Simulation summary

Formula  Case  Functional  Remark  Result
amorphous Al2O3 on β-Ga2O3(-201)  O atom (bonded to 3 Al at 1.77 to 1.82 Å; 2.3 Å from the defect's centre; 2.8 Å into the amorphous Al2O3 from the interface) at an O vacancy (charge +1; spin moment 1 μB; 4.4 Å into the amorphous Al2O3 from the interface) in a stack  PBEsol ΔSCF on HSE06 geometries  atoms' shifts narrowly missed their lab check; one small model of the interface; the glass has partly ordered; the mean of any spin-split line; includes this model's interface dipole  shift in O 1s binding energy relative to the average O 1s line in pristine β-Ga2O3 1.21 eV
2H-molybdenum(IV) telluride  La atom occupying a Mo lattice site (LaMo)  HSE06 hybrid DFT  the carriers may be the host's own; not checked against measurements  zero-phonon line (ZPL) for electron capture at q = 0 0.79 eV; Franck–Condon shift for electron capture at charge 0 0.08 eV; photoluminescence peak energy for radiative recombination of a conduction-band electron with the defect in charge state 0 0.71 eV; luminescence band width at 300 K for capture of an electron by the defect with charge 0 0.15 eV
clean (110)-oriented InP surface  reaction In(CH3)3(g) → In(CH3)2* + CH3* (dissociative adsorption; In(CH3)2 goes to the P atom and CH3 to the In atom) at two top atoms that face each other across a trough (bare In and bare P), cell area 1.47 nm²  rev-vdW-DF2//r²SCAN+rVV10  r2SCAN+rVV10 missed its lab check on barriers; a barrierless path may exist; a higher saddle may lie on the way; a lower path may exist; the saddle covers only a later part of the step; the saddle covers only part of the step; the saddle may be that of another motion  reverse activation barrier Ea,r 0.08 eV
P42/mnm SnO2 with [I_O] = 1.1×10²¹ cm⁻³ (2.08% of O sites)  periodic array of neutral dopants, undoped r2SCAN lattice, site symmetry m, no SOC  LAK on r²SCAN geometries  not checked against measurements; another form is close in energy, and other methods may prefer it  calculated band center of the I p-derived in-gap state above the valence band edge 0.35 eV; calculated I-p impurity band bottom relative to EV 0.33 eV; calculated E_top(I p gap level) − E_VBM 0.38 eV; electron occupancy of the I p-derived defect level in the gap 100 %; I share of the in-gap I p level 30 %
Nb in place of one Co atom 1.9 Å below the Co/Si-terminated CoSi2(110) surface  Nb relaxes off the site  rev-vdW-DF2  this method missed its lab check on pure metals  substitution energy ΔE_sub (Nb source: solid Nb, Co sink: bulk ferromagnetic Co) 1.56 eV
the reaction Ta(CH3O)3(NH2)* + H* → Ta(CH3O)2(NH2)* + CH3OH* on N-terminated ε-TaN(10-11)  -  RPBE//rev-vdW-DF2  a much lower path may exist; only an estimate, as no saddle converged  Ea relative to separately adsorbed reactants 2.34 eV
H-covered AlN(0001)-2×2 with N adatoms  reaction Ga(C2H5)3(g) + H* → Ga(C2H5)2* + C2H6(g) (exchange with a surface group; the molecule's C atom bonds to the surface group's H atom, and the rest of the molecule stays on the surface) at a surface N adatom, 1.00 nm² cell  r²SCAN+rVV10  the saddle covers only a later part of the step  Bader net atomic charge on the reacting N atom, transition state -2.04 e; Bader net atomic charge on the reacting H atom, transition state 0.24 e; Bader net atomic charge on the reacting Ga atom, transition state 1.36 e; Bader net atomic charge on the reacting C atom, transition state -0.43 e
wurtzite GaN co-doped with Ca (8.33% of cation sites) and Nb (4.17% of cation sites)  fully relaxed Ga42Ca4Nb2N48 supercell, one special quasi-random structure  r²SCAN+rVV10  -  effective coordination number around Ga 3.9; average bond length of Ga 1.951 angstrom; effective coordination number around Ca 4.0; average bond length of Ca 2.251 angstrom; effective coordination number around Nb 3.8; average bond length of Nb 1.943 angstrom